First-principles data

We ran HSE06-D3(BJ)//r2SCAN+rVV10 with a CCSD(T) cluster correction on the reaction O-H* + SiH3Cl → O-SiH3* + HCl (first ligand exchange) on amorphous SiO2 with 4.1 OH per nm² (1.45 nm² cell) (remark: not checked against measurements; one patch of a glass that a learned potential made) and found that its reactant E$_{ad}$ (negative for exothermic adsorption) is -0.63 eV, its overall reaction energy ΔE (isolated reactants → isolated products) is -0.23 eV, its reaction energy from isolated reactants to adsorbed products (before desorption) is -0.63 eV and its desorption energy of the gas-phase product is 0.40 eV.